Calculated properties

| Formula | Space group | Method | Remark | ΔE_mix vs. P-42m HfIrSb and P-42m ZrIrSb [meV/atom] |
|---|---|---|---|---|
| ordered Hf0.25Zr0.75IrSb | P-42m | LAK | doubtful: it includes the strain energy of another functional's geometry | -17.53 |